Computed values

monoclinic zirconium dioxide, carbon–carbon complex (C_O–C_O), charge +1, spin 1/2, on the O site with 3 Zr at a mean 2.09 Å and the O site with 3 Zr at a mean 2.09 Å, about C1 symmetry, nucleus: C with 1 C at 1.29 Å and 3 Zr at 2.33 to 2.67 Å, part of the defect and with the most spin | r2SCAN on HSE06 geometries | N↑ − N↓ in the atom's Voronoi cell 0.234 electrons
4H-SiC (space group P63mc), Cl on C's site next to vanadium (V, which isn't a vacancy) on Si's site, 4H polytype, charge -1, spin 3/2, on the hexagonal site of C and the hexagonal site of Si, about Cs symmetry, nucleus: Cl with 2 Si at 2.19 to 2.20 Å and 1 V at 2.34 Å, part of the defect, 2.34 Å from the atom with the most spin | PBEsol on HSE06 geometries | N↑ − N↓ in the atom's Voronoi cell 0.124 electrons
sinoite (disilicon dinitride oxide), substitutional chromium impurity at the silicon site (Cr_Si), charge 0, spin 1, about C1 symmetry, nucleus: Si with 1 O at 1.62 Å and 3 N at 1.71 to 1.73 Å, 3.0 Å from the atom with the most spin | HSE06 hybrid DFT | N↑ − N↓ in the atom's Voronoi cell 0.006 electrons | atomic s spin population ρ_s (PAW sphere) 0.002 electrons | spin-up minus spin-down p occupation in the atom's PAW sphere 0.004 electrons | d-projected spin magnetization within the atom's PAW sphere 0.001 electrons
cubic diamond (carbon), magnesium–tin complex (Mg_C–Sn_C), charge +1, spin 1/2, about Cs symmetry, nucleus: C with 3 C at 1.50 to 1.52 Å and 1 Sn at 1.99 Å, with the most spin, mean of 2 alike | r2SCAN on HSE06 geometries | N↑ − N↓ in the atom's Voronoi cell 0.157 electrons
wurtzite AlN (space group P63mc), Ti on Al's site next to Zn on Al's site, charge +1, spin 1/2, about Cs symmetry, nucleus: Ti with 4 N at 1.89 to 1.93 Å, part of the defect, 4.95 Å from the atom with the most spin | r2SCAN on HSE06 geometries | N↑ − N↓ in the atom's Voronoi cell 0.002 electrons
A-lanthana, hafnium–oxygen complex (Hf_La–O_i), charge +2, spin 1/2, about C1 symmetry, nucleus: La with 7 O at 2.35 to 2.75 Å, 2.75 Å from the atom with the most spin | PBEsol on HSE06 geometries | N↑ − N↓ in the atom's Voronoi cell -0.006 electrons
cubic yttria, aluminum–nitrogen complex (Al_Y–N_O), charge 0, spin 1/2, on the Y site with 6 O at a mean 2.28 Å, about C1 symmetry, nucleus: Y with 5 O at 2.17 to 2.36 Å and 1 N at 2.56 Å, 2.56 Å from the atom with the most spin | r2SCAN on HSE06 geometries | N↑ − N↓ in the atom's Voronoi cell 0.021 electrons
monoclinic hafnia, fluorine–zirconium complex (F_O–Zr_Hf), charge 0, spin 1/2, on the O site with 3 Hf at a mean 2.08 Å, about C1 symmetry, nucleus: Hf with 7 O at 2.04 to 2.25 Å, 5.79 Å from the atom with the most spin | DD-PBE0 on HSE06 geometries | N↑ − N↓ in the atom's Voronoi cell 0.003 electrons
tetragonal rutile tin dioxide, aluminum–antimony complex (Al_Sn–Sb_Sn), charge +1, spin 1/2, about C1 symmetry, nucleus: Sn with 6 O at 2.06 to 2.09 Å, 3.67 Å from the atom with the most spin | DD-PBE0 on HSE06 geometries | N↑ − N↓ in the atom's Voronoi cell -0.001 electrons
HfZrO4 (space group Pc), C on O's site next to Sr on Hf's site, polar orthorhombic phase, Hf and Zr in alternate (001) planes, charge +1, spin 1/2, on the O site with 2 Hf and 2 Zr at a mean 2.19 Å, about C1 symmetry, nucleus: Hf with 6 O at 2.04 to 2.18 Å and 1 C at 2.36 Å, 2.36 Å from the atom with the most spin | DD-PBE0 on HSE06 geometries (remark: this charge is never the stable one) | N↑ − N↓ in the atom's Voronoi cell 0.051 electrons
rutile GeO2 (space group P42/mnm), Ir on Ge's site, charge 0, spin 1/2, about D2h symmetry, nucleus: Ir with 6 O at 1.94 to 1.97 Å, part of the defect and with the most spin | HSE06 hybrid DFT | N↑ − N↓ in the atom's Voronoi cell 0.693 electrons | atomic s spin population ρ_s (PAW sphere) 0.044 electrons | spin-up minus spin-down p occupation in the atom's PAW sphere 0.004 electrons | d-projected spin magnetization within the atom's PAW sphere 0.697 electrons
cubic indium(III) oxide, molybdenum–fluorine complex (Mo_In–F_i), charge 0, spin 1, on the In site with 6 O at a mean 2.19 Å, about C1 symmetry, nucleus: In with 6 O at 2.13 to 2.22 Å, 3.35 Å from the atom with the most spin | HSE06 hybrid DFT | N↑ − N↓ in the atom's Voronoi cell 0.006 electrons | atomic s spin population ρ_s (PAW sphere) 0.006 electrons | spin-up minus spin-down p occupation in the atom's PAW sphere 0.002 electrons
zircon-type hafnium silicate, substitutional copper impurity at the hafnium site (Cu_Hf), charge +1, spin 2, about C1 symmetry, nucleus: Hf with 8 O at 2.07 to 2.28 Å, 3.88 Å from the atom with the most spin | HSE06 hybrid DFT (remark: a lower, rearranged state exists) | N↑ − N↓ in the atom's Voronoi cell -0.011 electrons | atomic s spin population ρ_s (PAW sphere) -0.001 electrons | spin-up minus spin-down p occupation in the atom's PAW sphere -0.001 electrons | d-projected spin magnetization within the atom's PAW sphere -0.010 electrons
diamond-cubic germanium, substitutional gold (Au_Ge), at the measured lattice, charge -2, spin 1/2, about Cs symmetry, nucleus: Ge with 4 Ge at 2.45 to 2.46 Å, 2.45 Å from the atom with the most spin, mean of 2 alike | DD-PBE0 on HSE06 geometries (remark: sensitive to the k-mesh) | N↑ − N↓ in the atom's Voronoi cell 0.030 electrons
zirconium silicate (ZrSiO4) (space group I41/amd), fluorine–hydrogen complex (F_O–H_i), charge +1, spin 1/2, about C1 symmetry, nucleus: O with 1 Si at 1.61 Å and 2 Zr at 2.20 to 2.23 Å, 2.2 Å from the atom with the most spin | r2SCAN on HSE06 geometries (remark: this charge is never the stable one) | N↑ − N↓ in the atom's Voronoi cell 0.038 electrons
tetragonal STO, substitutional manganese impurity at the titanium site (Mn_Ti), charge -2, spin 5/2, about Ci symmetry, nucleus: Mn with 6 O at 2.08 to 2.09 Å, part of the defect and with the most spin | DD-PBE0 on HSE06 geometries (remark: some of the distortion may be the host's own) | N↑ − N↓ in the atom's Voronoi cell 4.449 electrons
α-aluminum oxide, substitutional technetium impurity at the aluminum site (Tc_Al), charge +3, spin 1/2, about C1 symmetry, nucleus: Al with 6 O at 1.84 to 1.95 Å, 3.35 Å from the atom with the most spin | DD-PBE0 on HSE06 geometries | N↑ − N↓ in the atom's Voronoi cell 0.004 electrons
diamond cubic silicon (space group Fd-3m), gallium–manganese complex (Ga_Si–Mn_i), charge 0, spin 2, about Cs symmetry, nucleus: Si with 4 Si at 2.36 to 2.42 Å and 1 Mn at 2.74 Å, 2.74 Å from the atom with the most spin | HSE06 hybrid DFT | N↑ − N↓ in the atom's Voronoi cell 0.011 electrons | atomic s spin population ρ_s (PAW sphere) 0.002 electrons | spin-up minus spin-down p occupation in the atom's PAW sphere 0.007 electrons
zinc-blende SiGe, interstitial manganese (Mn_i), an ordered alloy, charge 0, spin 3/2, about C3v symmetry, nucleus: Si with 4 Ge at 2.38 to 2.40 Å, 4.64 Å from the atom with the most spin, mean of 3 alike | PBEsol on HSE06 geometries (remark: the ground state is unsure) | N↑ − N↓ in the atom's Voronoi cell 0.001 electrons
cubic gallium phosphide, silicon–vacancy complex (Si_Ga–Vac_Ga), charge -1, spin 1/2, about C1 symmetry, nucleus: Si with 4 P at 2.22 to 2.30 Å, part of the defect, 4.54 Å from the atom with the most spin | PBEsol on HSE06 geometries | N↑ − N↓ in the atom's Voronoi cell 0.001 electrons
β-silicon nitride, interstitial rhodium (Rh_i), charge +1, spin 1, about S6 symmetry, nucleus: Si with 4 N at 1.72 to 1.76 Å, 3.47 Å from the atom with the most spin, mean of 6 alike | DD-PBE0 on HSE06 geometries | N↑ − N↓ in the atom's Voronoi cell 0.002 electrons
β-gallium(III) oxide, lithium–zirconium complex (Li_Ga–Zr_Ga), charge 0, spin 1/2, on the Ga site with 4 O at a mean 1.84 Å and the Ga site with 6 O at a mean 2.00 Å, about C1 symmetry, nucleus: Ga with 6 O at 1.92 to 2.07 Å, 2.0 Å from the atom with the most spin | DD-PBE0 on HSE06 geometries | N↑ − N↓ in the atom's Voronoi cell -0.006 electrons